Calculations on Fe3TeO6 [R3] with DFT-LDA (remark: doubtful: it includes the strain energy of another functional's geometry) yield a formation energy of -1.31 eV/atom.
With r2SCAN meta-GGA, we obtain for CdZn4S5 [I-4m2] (remark: doubtful: it includes the strain energy of another functional's geometry) a formation energy of -0.93 eV/atom.